Calculated properties

When a fluorine atom occupying an oxygen lattice site in cubic Zn₄P₆ON₁₂ in I4̄3m is calculated with HSE06, the E(+/-) - E_VBM is 3.28 eV and the E_CBM - E(+/-) is 1.36 eV.